Calculated properties

## GaSeI (space group P2_1/m)
SevenNet-0+D3(BJ) (machine-learned potential) results
isotropic shear modulus μ (Hill approximation): 7.52 GPa
isotropic Young's modulus in the Voigt–Reuss–Hill (VRH) scheme: 19.40 GPa
Poisson's ratio from the Hill-averaged bulk and shear moduli: 0.290

## NbZn2Ga (space group P4/mmm), -2.25% uniaxial strain along [100], other dimensions held
PET-OMat-S (machine-learned potential) results
min. optical phonon freq. at Γ (imag. as negative): 142.5 cm-1

## SnCdSe2 (space group P4/mmm)
HSE results
min. optical phonon freq. at Γ (imag. as negative): 25.79 cm-1

## Zn2MgS3 (space group R3m)
HSE results
calculated energy gap: 3.68 eV